Simulation summary

Task: estimate the DFT (r2SCAN) result for Mg₆AgIn (space group P4/mmm).
Answer: electronic density of states near the Fermi level (within about 0.4 eV) 0.370 states/eV per atom